r2SCAN+U predicts that buetschliite-type K$_{2}$MnSe$_{2}$O$_{6}$ (300 K) has a lattice thermal conductivity κ$_{L}$ of an individual 100 nm crystallite along the a axis of 1.6 W/m-K, a phonon thermal conductivity in the b direction inside one 100 nm grain of 1.6 W/m-K and a lattice contribution to the thermal conductivity along c within one grain of size 100 nm of 0.81 W/m-K.

r2SCAN+rVV10 predicts that InAsS4 (I-4) (at 300 K) has a lattice thermal conductivity κ$_{L}$ of an individual 100 nm crystallite along the a axis of 1.5 W/m-K, a phonon thermal conductivity in the b direction inside one 100 nm grain of 1.5 W/m-K and a lattice contribution to the thermal conductivity along c within one grain of size 100 nm of 2.3 W/m-K.

r2SCAN+U predicts that Ca2VO3 (Immm) (at 600 K) has a lattice thermal conductivity κ$_{L}$ of an individual 100 nm crystallite along the a axis of 7.6 W/m-K, a phonon thermal conductivity in the b direction inside one 100 nm grain of 6.3 W/m-K and a lattice contribution to the thermal conductivity along c within one grain of size 100 nm of 5.7 W/m-K.

r2SCAN+U gives nickel(II) sulfate (Pmn2$_{1}$) (600 K) a lattice thermal conductivity κ$_{L}$ of an individual 100 nm crystallite along the a axis of 2.5 W/m-K, a phonon thermal conductivity in the b direction inside one 100 nm grain of 2.6 W/m-K and a lattice contribution to the thermal conductivity along c within one grain of size 100 nm of 2.8 W/m-K.

r2SCAN+rVV10 predicts that the cadmium zinc selenide Cd$_{4}$ZnSe$_{5}$ (R3m) (300 K) has a lattice thermal conductivity κ$_{L}$ of an individual 100 nm crystallite along the a axis of 2.5 W/m-K, a phonon thermal conductivity in the b direction inside one 100 nm grain of 2.5 W/m-K and a lattice contribution to the thermal conductivity along c within one grain of size 100 nm of 1.8 W/m-K.

r2SCAN+rVV10 gives the cadmium antimonide CdSb$_{2}$ (I4$_{1}$22) (600 K) a lattice thermal conductivity κ$_{L}$ of an individual 100 nm crystallite along the a axis of 0.49 W/m-K, a phonon thermal conductivity in the b direction inside one 100 nm grain of 0.49 W/m-K and a lattice contribution to the thermal conductivity along c within one grain of size 100 nm of 1.0 W/m-K.

r2SCAN+rVV10 gives In2TeSe4 (I4/m) (at 300 K) a lattice thermal conductivity κ$_{L}$ of an individual 100 nm crystallite along the a axis of 1.8 W/m-K, a phonon thermal conductivity in the b direction inside one 100 nm grain of 1.8 W/m-K and a lattice contribution to the thermal conductivity along c within one grain of size 100 nm of 2.5 W/m-K.

r2SCAN gives CdCuAgSiSe$_{4}$ (I$\bar{4}$) (300 K) a lattice thermal conductivity κ$_{L}$ of an individual 100 nm crystallite along the a axis of 0.84 W/m-K, a phonon thermal conductivity in the b direction inside one 100 nm grain of 0.84 W/m-K and a lattice contribution to the thermal conductivity along c within one grain of size 100 nm of 0.60 W/m-K.

r2SCAN predicts that VSr$_{2}$O$_{4}$Cl (Pbcm) (600 K) has a lattice thermal conductivity κ$_{L}$ of an individual 100 nm crystallite along the a axis of 1.0 W/m-K, a phonon thermal conductivity in the b direction inside one 100 nm grain of 1.3 W/m-K and a lattice contribution to the thermal conductivity along c within one grain of size 100 nm of 1.2 W/m-K.

r2SCAN gives BiScO3 (R3c) (at 300 K) a lattice thermal conductivity κ$_{L}$ of an individual 100 nm crystallite along the a axis of 2.4 W/m-K, a phonon thermal conductivity in the b direction inside one 100 nm grain of 2.4 W/m-K and a lattice contribution to the thermal conductivity along c within one grain of size 100 nm of 2.3 W/m-K.

r2SCAN+U predicts that lithium manganate(V) (Pmn2$_{1}$) (600 K) has a lattice thermal conductivity κ$_{L}$ of an individual 100 nm crystallite along the a axis of 5.5 W/m-K, a phonon thermal conductivity in the b direction inside one 100 nm grain of 4.2 W/m-K and a lattice contribution to the thermal conductivity along c within one grain of size 100 nm of 6.7 W/m-K.

r2SCAN+U+rVV10 predicts that iron tetrafluoride (P2$_{1}$/c) (300 K) has a lattice thermal conductivity κ$_{L}$ of an individual 100 nm crystallite along the a axis of 1.4 W/m-K, a phonon thermal conductivity in the b direction inside one 100 nm grain of 2.9 W/m-K and a lattice contribution to the thermal conductivity along c within one grain of size 100 nm of 3.9 W/m-K.

r2SCAN predicts that CuMgO2 (Cmme) (at 600 K) has a lattice thermal conductivity κ$_{L}$ of an individual 100 nm crystallite along the a axis of 6.6 W/m-K, a phonon thermal conductivity in the b direction inside one 100 nm grain of 6.3 W/m-K and a lattice contribution to the thermal conductivity along c within one grain of size 100 nm of 5.5 W/m-K.

r2SCAN gives the potassium ytterbium sulfide KYbS$_{2}$ (R$\bar{3}$m) (300 K) a lattice thermal conductivity κ$_{L}$ of an individual 100 nm crystallite along the a axis of 5.9 W/m-K, a phonon thermal conductivity in the b direction inside one 100 nm grain of 5.9 W/m-K and a lattice contribution to the thermal conductivity along c within one grain of size 100 nm of 1.5 W/m-K.

r2SCAN gives the lanthanum beryllium chromium sulfide La$_{3}$BeCrS$_{7}$ (P6$_{3}$) (600 K) a lattice thermal conductivity κ$_{L}$ of an individual 100 nm crystallite along the a axis of 0.85 W/m-K, a phonon thermal conductivity in the b direction inside one 100 nm grain of 0.85 W/m-K and a lattice contribution to the thermal conductivity along c within one grain of size 100 nm of 1.5 W/m-K.

r2SCAN+U gives the cobalt manganese scandium oxide CoMnSc$_{2}$O$_{6}$ (P2$_{1}$/c) (300 K) a lattice thermal conductivity κ$_{L}$ of an individual 100 nm crystallite along the a axis of 3.6 W/m-K, a phonon thermal conductivity in the b direction inside one 100 nm grain of 3.7 W/m-K and a lattice contribution to the thermal conductivity along c within one grain of size 100 nm of 3.0 W/m-K.

r2SCAN predicts that the holmium scandium sulfide HoScS$_{3}$ (Pnma) (300 K) has a lattice thermal conductivity κ$_{L}$ of an individual 100 nm crystallite along the a axis of 1.6 W/m-K, a phonon thermal conductivity in the b direction inside one 100 nm grain of 1.7 W/m-K and a lattice contribution to the thermal conductivity along c within one grain of size 100 nm of 1.4 W/m-K.

r2SCAN predicts that La$_{4}$O$_{4}$SeS$_{2}$ (Amm2) (600 K) has a lattice thermal conductivity κ$_{L}$ of an individual 100 nm crystallite along the a axis of 2.8 W/m-K, a phonon thermal conductivity in the b direction inside one 100 nm grain of 3.2 W/m-K and a lattice contribution to the thermal conductivity along c within one grain of size 100 nm of 1.3 W/m-K.

r2SCAN predicts that Be$_{2}$SeS (P$\bar{4}$m2) (600 K) has a lattice thermal conductivity κ$_{L}$ of an individual 100 nm crystallite along the a axis of 20 W/m-K, a phonon thermal conductivity in the b direction inside one 100 nm grain of 20 W/m-K and a lattice contribution to the thermal conductivity along c within one grain of size 100 nm of 12 W/m-K.

r2SCAN predicts that the platinum tin sulfide PtSnS (Pca2$_{1}$) (600 K) has a lattice thermal conductivity κ$_{L}$ of an individual 100 nm crystallite along the a axis of 4.0 W/m-K, a phonon thermal conductivity in the b direction inside one 100 nm grain of 3.3 W/m-K and a lattice contribution to the thermal conductivity along c within one grain of size 100 nm of 4.6 W/m-K.

r2SCAN gives SrAl4O7 (Pmn21) (at 300 K) a lattice thermal conductivity κ$_{L}$ of an individual 100 nm crystallite along the a axis of 1.2 W/m-K, a phonon thermal conductivity in the b direction inside one 100 nm grain of 2.1 W/m-K and a lattice contribution to the thermal conductivity along c within one grain of size 100 nm of 2.5 W/m-K.

r2SCAN predicts that aluminum monoxycarbide (I$\bar{4}$2d) (600 K) has a lattice thermal conductivity κ$_{L}$ of an individual 100 nm crystallite along the a axis of 14 W/m-K, a phonon thermal conductivity in the b direction inside one 100 nm grain of 14 W/m-K and a lattice contribution to the thermal conductivity along c within one grain of size 100 nm of 16 W/m-K.

r2SCAN gives RuAl2 (I4/mmm) (at 600 K) a lattice thermal conductivity κ$_{L}$ of an individual 100 nm crystallite along the a axis of 8.6 W/m-K, a phonon thermal conductivity in the b direction inside one 100 nm grain of 8.6 W/m-K and a lattice contribution to the thermal conductivity along c within one grain of size 100 nm of 8.8 W/m-K.

r2SCAN predicts that the silver bismuth indium sulfide AgBiIn$_{4}$S$_{8}$ (R3m) (300 K) has a lattice thermal conductivity κ$_{L}$ of an individual 100 nm crystallite along the a axis of 1.0 W/m-K, a phonon thermal conductivity in the b direction inside one 100 nm grain of 1.0 W/m-K and a lattice contribution to the thermal conductivity along c within one grain of size 100 nm of 1.2 W/m-K.